[r2SCAN on r2SCAN+rVV10 geometries] bare Mo(110), C atom (in C2H6Al; bonded to 3 H and Al, and to Mo of the surface) of the adsorbed product of the step AlHMe2 → AlMe2* + H*, coverage 0.89 per nm² (remark: the product may have lower forms): initial-state Bader charge of C (no core hole) = -0.80 e, Bader atomic charge q(C) in the core-hole final state, hole charge counted = -1.40 e, number of electrons gained by the adsorbate on core-hole formation from Bader analysis, which overestimates the charge transfer = 0.65
[r2SCAN on r2SCAN+rVV10 geometries] hydroxylated α-Al2O3(1-102), with 4.1 terminal OH and 4.1 bridging OH per nm², C atom (bonded to O and 2 C; one of 2 alike) of intact adsorbed acetylacetone (enol), coverage 0.82 per nm² (remark: at best metastable, as a reacted form is lower): initial-state Bader charge of C (no core hole) = 0.81 e
[r2SCAN on r2SCAN+rVV10 geometries] bare Pd(111), C atom (bonded to 3 F and C; one of 2 alike) of intact adsorbed hexafluoroacetylacetone (enol), coverage 0.95 per nm²: initial-state Bader charge of C (no core hole) = 1.85 e, Bader atomic charge q(C) in the core-hole final state, hole charge counted = 0.85 e, number of electrons gained by the adsorbate on core-hole formation from Bader analysis, which overestimates the charge transfer = 0.66, range of initial-state C 1s core-level shifts among like atoms (max − min) = 0.32 eV
[r2SCAN on r2SCAN+rVV10 geometries] clean NiSi(010) slab (Miller indices referred to the Pnma cell with b shortest), C atom (bonded to 3 H and N) of intact adsorbed MeNH2, coverage 0.89 per nm² (remark: the thin slab distorts; the surface is metastable, as it has a lower form): initial-state Bader charge of C (no core hole) = 0.23 e, Bader atomic charge q(C) in the core-hole final state, hole charge counted = -0.83 e, number of electrons gained by the adsorbate on core-hole formation from Bader analysis, which overestimates the charge transfer = 0.41
[r2SCAN] 4H-SiC (P6_3mc, hexagonal), nearest-neighbor S_C–Ga_Si pair, 4H polytype, charge +1, on the Si site with 4 C at 1.89 to 1.90 Å and the C site with 4 Si at 1.89 Å: C Bader charge (mean of 3 atoms, 2.4 Å from defect centre) = -2.52 e, Si Bader charge (mean of 2 atoms, 2.7 Å from defect centre) = 2.76 e, Si Bader charge (one atom, 2.8 Å from the defect center) = 2.77 e, C Bader charge (mean of 4 atoms, 3.3 Å from defect centre) = -2.76 e, Si Bader charge (mean of 2 atoms, 3.6 Å from defect centre) = 2.79 e, Si Bader charge (mean of 2 atoms, 3.8 Å from defect centre) = 2.77 e
[r2SCAN on r2SCAN+rVV10 geometries] OH-terminated m-HfO2(-111) (terminal OH: 2.3 nm⁻², bridging OH: 2.3 nm⁻²), C atom (bonded to O and Co; one of 6 alike) of intact adsorbed dicobalt hexacarbonyl tert-butylacetylene, coverage 0.76 per nm²: initial-state Bader charge of C (no core hole) = 1.04 e, range of initial-state C 1s core-level shifts among like atoms (max − min) = 0.46 eV
[r2SCAN on r2SCAN+rVV10 geometries] clean Cu(111), C atom (bonded to 3 H and Si; one of 3 alike) of intact adsorbed trimethyl(pyrrolidino)silane, coverage 0.67 per nm²: initial-state Bader charge of C (no core hole) = -0.77 e, Bader atomic charge q(C) in the core-hole final state, hole charge counted = -1.43 e, number of electrons gained by the adsorbate on core-hole formation from Bader analysis, which overestimates the charge transfer = 0.30, range of initial-state C 1s core-level shifts among like atoms (max − min) = 0.11 eV
[r2SCAN on r2SCAN+rVV10 geometries] hydroxyl-terminated hexagonal La2O3(0001) with a surface OH density of 10.0 nm⁻², C atom (in C6H6N; bonded to N and 2 C) of the adsorbed product of the step OH* + aniline → NHPh* + H2O, coverage 0.83 per nm² (remark: one of several forms of this termination; the surface is metastable, as it has a lower form; the product may have lower forms): initial-state Bader charge of C (no core hole) = 0.51 e
[r2SCAN on r2SCAN+rVV10 geometries] hydroxylated β-Ga2O3(010) surface with 5.8 terminal and 5.8 bridging OH groups per nm², C atom (in C2H6GaO; bonded to 2 H, C and Ga) of the adsorbed product of the step O-GaEt2* + H2O → O-GaEt(OH)* + C2H6 (earlier: GaEt3 binds at O-H and loses Et as C2H6), coverage 0.73 per nm² (remark: the product may have lower forms): initial-state Bader charge of C (no core hole) = -0.34 e, Bader atomic charge q(C) in the core-hole final state, hole charge counted = -1.15 e, number of electrons gained by the adsorbate on core-hole formation from Bader analysis, which overestimates the charge transfer = 0.19
[r2SCAN on r2SCAN+rVV10 geometries] α-cristobalite SiO2(101) with 4.9 Q³ silanols/nm², C atom (in C10H10LaO3; bonded to H, O and 2 C; one of 2 alike) of the adsorbed product of the step O-La(C5H5)2* + O3 → O-La(C5H5)(C5H5O3)* (earlier: LaCp3 binds at O-H and loses Cp as CpH), coverage 0.61 per nm² (remark: the product may have lower forms; less sure, as electrons probably drifted into a level that the hole pulls down): Bader atomic charge q(C) in the core-hole final state, hole charge counted = -0.61 e, number of electrons gained by the adsorbate on core-hole formation from Bader analysis, which overestimates the charge transfer = 0.09
[r2SCAN on r2SCAN+rVV10 geometries] OH-terminated amorphous InGaZnO4 (6.9 OH nm⁻²), C atom (in C8H20N2OTa; bonded to 2 H, N and C; one of 2 alike) of the adsorbed product of the step O-Ta(NtBu)(NEt2)2* + H2O → O-Ta(NtBu)(NEt2)(OH)* + HNEt2 (earlier: Ta(NtBu)(NEt2)3 binds at O-H and loses NEt2 as HNEt2), coverage 0.86 per nm² (remark: one small patch, and a learned potential made the glass; the surface is metastable, as it has a lower form; the product may have lower forms): initial-state Bader charge of C (no core hole) = 0.41 e, Bader atomic charge q(C) in the core-hole final state, hole charge counted = -0.73 e, number of electrons gained by the adsorbate on core-hole formation from Bader analysis, which overestimates the charge transfer = 0.13
[r2SCAN on r2SCAN+rVV10 geometries] clean Co(0001), C atom (bonded to 3 H and C) of intact adsorbed BuNH2, coverage 1.19 per nm² (remark: the hole is probably overscreened in this small cell): Bader atomic charge q(C) in the core-hole final state, hole charge counted = -1.10 e, number of electrons gained by the adsorbate on core-hole formation from Bader analysis, which overestimates the charge transfer = 0.33
[r2SCAN on r2SCAN+rVV10 geometries] clean β-Si3N4(0001) slab, C atom (bonded to 3 H and N; C-N 1.44 Å; one of 2 alike) of intact adsorbed Ti(NMe2)4, coverage 0.67 per nm² (remark: the surface is metastable, as it has a lower form; at best metastable, as a reacted form is lower): initial-state Bader charge of C (no core hole) = 0.43 e, Bader atomic charge q(C) in the core-hole final state, hole charge counted = -0.72 e, number of electrons gained by the adsorbate on core-hole formation from Bader analysis, which overestimates the charge transfer = 0.25, range of initial-state C 1s core-level shifts among like atoms (max − min) = 0.46 eV
[r2SCAN on r2SCAN+rVV10 geometries] OH-terminated amorphous Ta2O5 (4.7 OH nm⁻²), C atom (in C5H16NSi, which has no bond to the surface; bonded to 3 H and N; C-N 1.48 Å) of reacted SiMe3(NMe2) (turned into C5H16NSi (with H from the slab, with no bond to the surface)), coverage 0.79 per nm² (remark: one small patch, and a learned potential made the glass; the surface is metastable, as it has a lower form; other products may be lower): initial-state Bader charge of C (no core hole) = 0.36 e, Bader atomic charge q(C) in the core-hole final state, hole charge counted = -0.81 e, number of electrons gained by the adsorbate on core-hole formation from Bader analysis, which overestimates the charge transfer = 0.07
[r2SCAN on r2SCAN+rVV10 geometries] hydroxylated m-ZrO2(-111) at a bridging OH coverage of 4.5 nm⁻², C atom (bonded to O and W; one of 6 alike) of intact adsorbed W(CO)6, coverage 0.75 per nm²: initial-state Bader charge of C (no core hole) = 0.89 e, range of initial-state C 1s core-level shifts among like atoms (max − min) = 0.18 eV
[r2SCAN on r2SCAN+rVV10 geometries] Si0.5Ge0.5(100), with OH on each dimer's Si and H on its Ge, on alternate sides of the row, C atom (in C6H18N3Ti; bonded to 3 H and N; one of 6 alike) of the adsorbed product of the step O-H* + Ti(NMe2)4 → O-Ti(NMe2)3* + HNMe2, coverage 0.82 per nm² (remark: one random arrangement of the alloy; the product may have lower forms): initial-state Bader charge of C (no core hole) = 0.44 e, Bader atomic charge q(C) in the core-hole final state, hole charge counted = -0.73 e, number of electrons gained by the adsorbate on core-hole formation from Bader analysis, which overestimates the charge transfer = 0.11, range of initial-state C 1s core-level shifts among like atoms (max − min) = 0.11 eV